Calculated properties

| Formula | System | Functional | Remark | Result |
|---|---|---|---|---|
| amorphous SiO2 with 4.1 OH per nm² | (cyclopentadienyl)trimethoxohafnium adsorbed on a full inhibitor layer of (dimethylamino)trimethylsilane (bound by SiMe3(NMe2) + H* → SiC3H9* + C2H7N; 2.8 per nm²), 1.45 nm² cell | transition-state theory on r2SCAN+rVV10 | not checked against measurements; one patch of a glass that a learned potential made; the slab has a lower form; with estimated vibrations | Arrhenius activation energy of molecular desorption at 250 °C 0.63 eV; log10 of the pre-exponential factor for molecular desorption in s⁻¹ at 250 °C 18.3; log10(k_des/s⁻¹) for molecular desorption at 150 °C 10.8; log10(k_des/s⁻¹) for molecular desorption at 250 °C 12.3 |
| hydroxylated m-ZrO2(-111) with 4.5 bridging OH/nm² | tricarbonyl(trimethylenemethane)ruthenium adsorbed on a full inhibitor layer of bis(dimethylamino)dimethylsilane (bound by SiMe2(NMe2)2 + H* → SiC4H12N* + C2H7N; 2.3 per nm²), less one molecule per cell,, simulation cell cross-section 1.33 nm² | transition-state theory on ωB97M-V//r2SCAN+rVV10 | not checked against measurements; with estimated vibrations | Arrhenius activation energy of molecular desorption at 250 °C 1.05 eV; log10(k_des/s⁻¹) for molecular desorption at 150 °C 4.7; log10(k_des/s⁻¹) for molecular desorption at 250 °C 7.1; log10(k_des/s⁻¹) for molecular desorption at 350 °C 8.8 |
| amorphous Si3N4 with 4.3 NH2 and 4.3 NH per nm² | TiCl4 adsorbed on a full inhibitor layer of acetic acid (bound by AcOH + NH2* → C2H3O2* + NH3; 4.3 per nm²), 1.16 nm² cell | transition-state theory on optB88-vdW//r2SCAN+rVV10 | not checked against measurements; one patch of a glass that a learned potential made; the slab has a lower form; with estimated vibrations | Arrhenius activation energy of molecular desorption at 250 °C 1.07 eV; log10(k_des/s⁻¹) for molecular desorption at 150 °C 4.8; log10(k_des/s⁻¹) for molecular desorption at 250 °C 7.3; log10(k_des/s⁻¹) for molecular desorption at 350 °C 8.9 |
| bare TiN(100) slab | ethanol adsorbed, simulation cell cross-section 1.16 nm² | transition-state theory on rev-vdW-DF2//r2SCAN+rVV10 | not checked against measurements | Arrhenius activation energy of molecular desorption at 250 °C 0.67 eV; log10(k_des/s⁻¹) for molecular desorption at 150 °C 8.7; log10(k_des/s⁻¹) for molecular desorption at 250 °C 10.2; log10(k_des/s⁻¹) for molecular desorption at 350 °C 11.2; log10(k_des/s⁻¹) for molecular desorption at 450 °C 11.9 |
| amorphous Al2O3 surface bearing 7.2 OH groups per nm² | thiophene adsorbed, simulation cell cross-section 1.11 nm² | transition-state theory on r2SCAN+rVV10 | not checked against measurements; includes a surface proton's move; one patch of a glass that a learned potential made; the slab has a lower form | Arrhenius activation energy of molecular desorption at 250 °C 0.61 eV; log10 of the pre-exponential factor for molecular desorption in s⁻¹ at 250 °C 16.0; log10(k_des/s⁻¹) for molecular desorption at 150 °C 8.7; log10(k_des/s⁻¹) for molecular desorption at 250 °C 10.1; log10(k_des/s⁻¹) for molecular desorption at 350 °C 11.0; log10(k_des/s⁻¹) for molecular desorption at 450 °C 11.7 |
| clean (110) facet of W | SiH2I2 adsorbed, simulation cell cross-section 1.13 nm² | transition-state theory on rev-vdW-DF2//r2SCAN+rVV10 | this method missed its lab check on desorption; a lower, reacted state exists | Arrhenius activation energy of molecular desorption at 250 °C 3.29 eV; log10(k_des/s⁻¹) for molecular desorption at 150 °C -21.7; log10(k_des/s⁻¹) for molecular desorption at 250 °C -14.1; log10(k_des/s⁻¹) for molecular desorption at 350 °C -9.1; log10(k_des/s⁻¹) for molecular desorption at 450 °C -5.4 |
| amorphous Ta2O5 surface bearing 4.7 OH groups per nm² | MoF6 adsorbed, simulation cell cross-section 1.27 nm² | transition-state theory on ωB97M-V//r2SCAN+rVV10 | not checked against measurements; includes a surface proton's move; one patch of a glass that a learned potential made; the slab has a lower form | Arrhenius activation energy of molecular desorption at 250 °C 1.43 eV; log10(k_des/s⁻¹) for molecular desorption at 150 °C 0.9; log10(k_des/s⁻¹) for molecular desorption at 250 °C 4.2; log10(k_des/s⁻¹) for molecular desorption at 350 °C 6.4; log10(k_des/s⁻¹) for molecular desorption at 450 °C 7.9 |
| clean (0001) facet of Ru | trihydrido(trimethylamine)aluminium adsorbed on a full inhibitor layer of aniline (bound by aniline → C6H6N* + ½ H2; 1.9 per nm²), less one molecule per cell,, simulation cell cross-section 1.57 nm² | transition-state theory on r2SCAN+rVV10 | not checked against measurements; with estimated vibrations | Arrhenius activation energy of molecular desorption at 250 °C 4.28 eV; log10 of the pre-exponential factor for molecular desorption in s⁻¹ at 250 °C 16.9; log10(k_des/s⁻¹) for molecular desorption at 150 °C -34.1; log10(k_des/s⁻¹) for molecular desorption at 250 °C -24.3; log10(k_des/s⁻¹) for molecular desorption at 350 °C -17.7 |